DFT results

Q: What does DFT-r2SCAN give for BaPt₄In₆ (No. 187)?
A: The interband contribution to ε_2 at 0.5 eV is 85, the interband contribution to ε_2 at 0.75 eV is 71, the interband contribution to ε_2 at 1 eV is 45, the interband contribution to ε_2 at 1.25 eV is 30, the interband contribution to ε_2 at 1.5 eV is 22 and the interband contribution to ε_2 at 2 eV is 15.

Task: estimate the DFT-r2SCAN result for KCN (Pmmn).
Answer: K 3p PDOS per atom integrated over occupied states 6.0, potassium 3p band centre (filled states only, valence band top at zero) -10.96 eV, C 2p PDOS per atom integrated over occupied states 2.5, carbon 2p band centre (filled states only, valence band top at zero) -1.21 eV, N 2p PDOS per atom integrated over occupied states 3.7 and nitrogen 2p band centre (filled states only, valence band top at zero) -1.89 eV

Q: What does DFT-HSE06 give for K₂HfSe₃ (No. 12)?
A: The calculated smallest direct band-gap energy E_g,dir is 3.02 eV, the calculated E_g^SOC is 2.69 eV and the calculated lowest direct energy gap with spin–orbit effects is 2.95 eV.

Q: What does DFT-r2SCAN give for LaPdAs (No. 187)?
A: The Re(ε) at 633 nm is 8.9 and the ε_2 at 633 nm is 26.

Task: estimate the DFT-r2SCAN result for Sc₄SnC₂Sb (No. 187).
Answer: average net Bader charge per Sc atom 1.65 e, average net Bader charge per Sn atom -1.08 e, average net Bader charge per C atom -2.25 e and average net Bader charge per Sb atom -1.02 e

Task: estimate the r²SCAN+rVV10 result for C₁₂H₁₄N₂OS (No. 2).
Answer: elastic constant C11 18.3 GPa, elastic constant C12 8.5 GPa, elastic constant C13 8.9 GPa, elastic constant C22 32.3 GPa, elastic constant C23 8.3 GPa and elastic constant C33 20.7 GPa

Q: What does DFT-HSE06 give for Rb3AuGe4 (Pmmn)?
A: The calculated smallest direct band-gap energy E_g,dir is 1.50 eV, the calculated E_g^SOC is 1.23 eV and the calculated lowest direct energy gap with spin–orbit effects is 1.44 eV.

Q: What does DFT-r2SCAN give for Y₃RhAu (No. 2)?
A: The mean Bader atomic volume of yttrium is 18.8 Å^3, the mean Bader atomic volume of rhodium is 32.8 Å^3 and the mean Bader atomic volume of gold is 36.7 Å^3.